First-principles data

| Formula | Symmetry | Functional | Magnetic moment [μB/atom] |
|---|---|---|---|
| Ba₃Tc₂O₇ | No. 139 | r2SCAN | 0.00 |
| spinel cobalt orthogermanate | - | r2SCAN+U | 0.00 |
| LiAlH₄ (LAH) | No. 82 | r2SCAN | 0.00 |
| Li₂SnN₂ | No. 164 | r2SCAN | 0.00 |